1. Fe₂NpGe₂ (C2/m, monoclinic): DFT (r2SCAN) largest atomic moment 3.73 μB, magnetisation 0.00 T, size of the spin polarisation at Fermi level 0.0 %, lead of parallel spins over the best other order -30 meV per magnetic atom
2. EuI2 (P21/c): r²SCAN+rVV10 largest atomic moment 6.94 μB, magnetisation 0.68 T, lead of parallel spins over the best other order 1 meV per magnetic atom
3. CaCdPb (P-62m): DFT (r2SCAN) net moment 0.0 μB per atom
4. Tl3Ag5Te4 (R3m): DFT-PBE volume 29 Å³ per atom
5. KMnHO (Pca21): hybrid DFT (HSE06) calculated least direct gap 3.91 eV
6. Pt₂ThSi (Pnma, orthorhombic): DFT (r2SCAN) volume 19 Å³ per atom
7. ReCaO₃ (P1̄, triclinic): DFT (r2SCAN) energy of formation -2.2 eV per atom
8. Co₂Ce₃Ge₇ (Cmmm, orthorhombic): DFT (r2SCAN) largest atomic moment 0.79 μB, magnetisation 0.07 T, size of the spin polarisation at Fermi level 52 %, lead of parallel spins over the best other order 4.5 meV per magnetic atom
9. ScAgSn (F-43m): DFT (r2SCAN) net moment 0.0 μB per atom
10. MoSCl₃ (C2/c, monoclinic): DFT-PBE largest atomic moment 0.74 μB, magnetisation 0.00 T, lead of parallel spins over the best other order -16 meV per magnetic atom
11. LiClO₄ (I4̄, tetragonal): DFT (r2SCAN) bulk modulus 8 GPa
12. RhMg₃ (P6₃/mmc, hexagonal): DFT (r2SCAN) energy of formation -0.3 eV per atom
13. WTe2 (Pa-3), no spin: r²SCAN+rVV10 calculated band gap 0.0 eV [observed: WTe2 (1T', 6-layer polytype): band gap 0.06 eV (quantum spin Hall monolayer on bilayer graphene/6H-SiC, scanning tunneling spectroscopy)]
14. RaHfO3 (Pm-3m): hybrid DFT (HSE06) calculated least direct gap 5.25 eV
15. CuBe2GaTe4 (I-42m): hybrid DFT (HSE06) calculated least direct gap 2.34 eV
16. L12 Fe3Ga (Pm-3m): DFT (r2SCAN) net moment 1.8 μB per atom